DFT results

crystal & space group & system & theory & density of states within about 0.4 eV of the Fermi level [states/eV per atom] \\
\hline
LaZrTe3 & C2/m & neutral Zr monovacancy, 30-atom supercell & PBEsol & 0.402 \\